DFT results

| Crystal | Symmetry | Theory | Remark | Mean sound velocity (Debye average) [km s⁻¹] | Longitudinal sound velocity along the fastest direction [km s⁻¹] | Minimum sound velocity over all directions [km s⁻¹] | Characteristic acoustic impedance of the polycrystalline material [MRayl] | Amorphous limit of the lattice thermal conductivity at 300 K from the Cahill model [W m-1 K-1] |
|---|---|---|---|---|---|---|---|---|
| tetragonal Ni2RbS2 | I4/mmm, #139 | r²SCAN | metallic, and in good metals electrons carry most of the heat | 2.88 | 4.78 | 2.44 | 20.6 | 0.70 |
| Au3Zn | P4/mbm | r²SCAN | metallic, and in good metals electrons carry most of the heat | 1.22 | 3.57 | 0.86 | 51.5 | 0.44 |
| orthorhombic As2BaZn | Imm2, #44 | r²SCAN | - | 2.54 | 4.51 | 1.96 | 22.9 | 0.53 |
| tetragonal PdS4SnTl2 | I4/mcm, #140 | r²SCAN+rVV10 | - | 1.64 | 4.19 | 1.25 | 19.1 | 0.38 |
| half-Heusler RhSnTa | - | r²SCAN | - | 2.89 | 5.03 | 2.45 | 56.9 | 0.72 |
| SrMnO2 | R-3m | r²SCAN+U | - | 3.06 | 6.32 | 1.91 | 30.2 | 0.96 |
| monoclinic AgBiSe3Sn | C2/m, #12 | r²SCAN+rVV10 | - | 1.77 | 3.60 | 1.36 | 24.7 | 0.41 |
| rhombohedral GeLi2O6Te | R3, #146 | r²SCAN+rVV10 | - | 2.95 | 7.56 | 1.66 | 28.2 | 1.16 |
| Cs2KSb | F-43m | r²SCAN+rVV10 | - | 1.49 | 2.71 | 1.00 | 10.1 | 0.23 |
| CaAl2Si2-type BaMg2As2 | P-3m1 | r²SCAN+rVV10 | - | 3.30 | 5.23 | 2.69 | 20.5 | 0.63 |
| MgCN2 | R-3m | r²SCAN | - | 3.33 | 12.78 | 1.44 | 19.0 | 1.29 |
| tetragonal OSb2Yb4 | I4/mmm, #139 | r²SCAN | metallic, and in good metals electrons carry most of the heat | 2.27 | 3.70 | 1.82 | 32.0 | 0.48 |